DFT results

Q: What does LDA give for Ba2ZrTiO6 (Fm-3m) (+1% biaxial strain in the (001) plane)?
A: The hole mass (harmonic mean over directions) is 1.138 m_e, the energy relative to the unstrained cell is 3.126 meV/atom and the mean in-plane stress, positive in tension is 3.701 GPa.

Q: What does r2SCAN give for Zr2S3Se (R3m)?
A: The computed band gap is 0.2 eV.

Q: What does PBEsol give for MoTiN2 (P-6m2)?
A: The volume is 10 Å³/atom.

Task: estimate the rev-vdW-DF2 result for PbGeSSe (Pm).
Answer: mean electron effective mass 0.35 m_e